compound & symmetry & functional & remark & result \\
\hline
tetragonal InSbTe2 & No. 123 & DFT (r2SCAN) & doubtful & ΔHf -0.2 eV per atom \\
Y4Ga3Si & Cm & hybrid DFT (HSE06) & - & ΔHf -0.8 eV per atom \\
monoclinic SrCaI3Br & No. 12 & rVV10 & - & atomic volume 41 Å³/atom \\
cubic MnV4W & No. 216 & DFT (r2SCAN) & - & electronic density of states near the Fermi level (within about 0.2 eV) 0.720 states/eV per atom; DOS spin polarization near EF 69.77 %; maximum spin magnetic moment on a single atom 3.552 Bohr magnetons \\